DFT-HSE06 gives the (100) UBN surface (Cmcm) (5.3 Å slab) (remark: doubtful: it includes the strain energy of another functional's geometry) a specific surface energy of 2.61 J/m2.
DFT-r2SCAN gives C-site O (next to 6 V) in ZrV3C4 (R-3m) (sublattice concentration 1/16) a mean density of states in a window of roughly ±0.4 eV centred on EF of 0.418 states/eV per atom.